Calculations on zinc blende ZnO with Ge on 4.17% of the cation sites and compensating vacancies on 4.17% of the cation sites (stress-free, one quasi-random Zn44Ge2O48 cell) with r²SCAN+rVV10 yield an ECN(Ge) of 3.9, an average bond length l_av of Ge of 1.769 Å, an ECN(Zn) of 3.9, an average bond length l_av of Zn of 1.962 Å, an ECN(O) of 3.7 and an average bond length l_av of O of 1.947 Å.
With r²SCAN+rVV10, we obtain for Hf0.75Zr0.25O2 with the monoclinic P21/c structure and 6.25% cationic substitution by Ge (stress-free, Hf23Zr7Ge2O64 SQS supercell, one configuration) an ECN(Ge) of 5.6, an average bond length l_av of Ge of 1.924 Å, an ECN(Hf) of 6.5, an average bond length l_av of Hf of 2.119 Å, an ECN(Zr) of 6.6 and an average bond length l_av of Zr of 2.128 Å.